DFT results

clean copper (100) surface, ordered monolayer of the thiol C12H10S (R-SH → RS* + ½ H2, R = biphenyl-4-yl) by optB88-vdW on rev-vdW-DF2 geometries (remark: this kind of calculation missed its lab check; without the metal adatoms that real thiolates bind) → grafting density σ with minimum energy per molecule (σ = 3.94, 4.51 or 5.26) 4.51 molecules/nm²
hydroxylated α-Al2O3(0001), with 15.3 bridging OH per nm², ordered monolayer of the silanetriol C11H26O4Si (O-H* + R-Si(OH)3 → O-Si(OH)2R* + H2O, R = 11-hydroxyundecyl) by optB88-vdW on rev-vdW-DF2 geometries (remark: this kind of calculation missed its lab check; the silanes aren't cross-linked) → grafting density that minimizes the energy per molecule (candidates 3.41 and 5.11) 3.41 molecules/nm²
clean monoclinic ZrO2(-111), ordered monolayer of the carboxylic acid C11H5F17O2 (R-COOH → RCOO* + H*, R = 1H,1H,2H,2H-perfluorodecyl, H* on a surface anion) by rev-vdW-DF2 (remark: this kind of calculation missed its lab check) → grafting density that minimizes the energy per molecule (candidates 2.25 and 3.38) 2.25 molecules/nm²
clean monoclinic WO3(001), ordered monolayer of the thiol C6H6S (R-SH → RS* + H*, R = phenyl, H* on a surface anion) by rev-vdW-DF2 (remark: this kind of calculation missed its lab check; at one density or more, protons moved, so the layer isn't quite the equation's product) → grafting density that minimizes the energy per molecule (candidates 1.84 and 3.69) 3.69 molecules/nm²
bare W(110), ordered monolayer of the carboxylic acid C13H10O2 (R-COOH → RCOO* + ½ H2, R = biphenyl-4-yl) by rev-vdW-DF2 (remark: this kind of calculation missed its lab check; at one density or more, a carboxylate has bent over, and binds through its carbon too) → grafting density σ with minimum energy per molecule (σ = 3.54, 4.04 or 4.72) 4.72 molecules/nm²
bare monoclinic HfO2(-111), ordered monolayer of the thiol C12H23F3S (R-SH → RS* + H*, R = 12,12,12-trifluorododecyl, H* on a surface anion) by optB88-vdW on rev-vdW-DF2 geometries (remark: this kind of calculation missed its lab check; at one density or more, protons moved, so the layer isn't quite the equation's product) → grafting density that minimizes the energy per molecule (candidates 2.29 and 4.58) 2.29 molecules/nm²
clean molybdenum (110) surface, ordered monolayer of the thiol C11H24S (R-SH → RS* + ½ H2, R = undecyl) by optB88-vdW on rev-vdW-DF2 geometries (remark: this kind of calculation missed its lab check) → grafting density σ with minimum energy per molecule (σ = 3.58, 4.09 or 4.77) 3.58 molecules/nm²
hydroxylated α-quartz SiO2(0001) (9.7 geminal silanols/nm²), ordered monolayer of the silanetriol C4H12O3Si (O-H* + R-Si(OH)3 → O-Si(OH)2R* + H2O, R = butyl) by optB88-vdW on rev-vdW-DF2 geometries (remark: this kind of calculation missed its lab check; the silanes aren't cross-linked; at one density or more, includes a rearrangement of the surface) → grafting density that minimizes the energy per molecule (candidates 3.25 and 4.87) 4.87 molecules/nm²
bare Co(0001), ordered monolayer of the carboxylic acid C13H26O2 (R-COOH → RCOO* + ½ H2, R = dodecyl) by rev-vdW-DF2 (remark: this kind of calculation missed its lab check) → grafting density σ with minimum energy per molecule (σ = 3.81, 4.76 or 5.44) 4.76 molecules/nm²
unmodified Cu2O (111) surface, ordered monolayer of the alcohol C4H10O (R-OH → RO* + H*, R = butyl, H* on a surface anion) by BEEF-vdW on rev-vdW-DF2 geometries (remark: this kind of calculation missed its lab check; a non-stoichiometric surface may be more stable; at one density or more, not every molecule is bonded to the surface; at one density or more, protons moved, so the layer isn't quite the equation's product; at one density or more, includes a rearrangement of the surface) → grafting density that minimizes the energy per molecule (candidates 3.23 and 4.84) 3.23 molecules/nm²
bare (101)-oriented anatase TiO2 substrate, ordered monolayer of the thiol C8H18S (R-SH → RS* + H*, R = octyl, H* on a surface anion) by rev-vdW-DF2 (remark: this kind of calculation missed its lab check; at one density or more, protons moved, so the layer isn't quite the equation's product) → grafting density σ with minimum energy per molecule (σ = 2.58, 3.45 or 5.17) 2.58 molecules/nm²
unmodified TiN (100) surface, ordered monolayer of the carboxylic acid C9H18O2 (R-COOH → RCOO* + ½ H2, R = octyl) by optB88-vdW on rev-vdW-DF2 geometries (remark: this kind of calculation missed its lab check) → grafting density σ with minimum energy per molecule (σ = 3.2, 3.74 or 4.48) 4.48 molecules/nm²